1. the transition state of the gas-phase ligand exchange Ni(CH2CHCH2)Cp + SiH2I2 → NiCpI + SiH2ICH2CHCH2, singlet path, step 1 of 2: ωB97X-D3(BJ) nickel–carbon distance for the bond that the reaction cleaves 1.94 Å, MBO of the Ni–C bond that breaks in the reaction 1.01, silicon–iodine distance for the bond that the reaction cleaves 2.51 Å, MBO of the Si–I bond that breaks in the reaction 0.88, r_Ni–I (bond formed during the reaction) 2.48 Å, Mayer bond order (MBO) of the Ni–I bond created during the reaction 0.62